According to DFT (r2SCAN), V3CoRu2 (Cmmm) has an atomic volume of 13 Å³ per atom.